DFT results

We ran PBEsol on CdZn3O4 (P-4m2) and found that its incompressibility is 135 GPa.
We ran r²SCAN on Na<sub>3</sub>Sr<sub>3</sub>Zn<sub>3</sub>Bi<sub>2</sub>As (Imm2, #44) and found that its enthalpy of formation is -0.51 eV atom⁻¹.